compound  case  functional  remark  Fermi-level density of states of cation layer 13 [per eV per cation]  Fermi-level density of states of cation layer 14 [per eV per cation]  Fermi-level density of states of cation layer 15 [per eV per cation]  Fermi-level density of states of cation layer 16 [per eV per cation]  Fermi-level density of states of cation layer 17 [per eV per cation]
a shorted capacitor of tetragonal (P4mm) BaTiO3 (001) between Pt(001) electrodes  17 cation planes thick, ending in BaO, fcc Pt strained to fit the film, abrupt single-domain model, with Pb in place of all the outermost cations at its top interface, polarized away from the top interface, planes counted from the interface that the polarization points away from  r2SCAN+rVV10  not checked against measurements  1.2e-06  0.00044  0.00010  0.0074  0.014